rev-vdW-DF2 gives an ordered monolayer of the alcohol C18H38O (R-OH → RO* + ½ H2, R = octadecyl) on pristine (111) facet of Al (areal density 4.15 nm⁻², 2-molecule supercell) (remark: not checked against measurements; a thicker slab binds a little more weakly) a reaction energy per molecule (from the uncoated surface and the gas, negative if favourable) of -2.63 eV and a reaction energy per area (from the uncoated surface and the gas, negative if favourable) of -10.9 eV/nm².
optB88-vdW on rev-vdW-DF2 geometries gives an ordered monolayer of the carboxylic acid C12H25NO2 (R-COOH → RCOO* + ½ H2, R = 11-aminoundecyl) on pristine (110) facet of W (areal density 3.54 nm⁻², 1-molecule supercell) (remark: not checked against measurements; a carboxylate has bent over, and binds through its carbon too) a reaction energy per molecule (from the uncoated surface and the gas, negative if favourable) of -3.61 eV.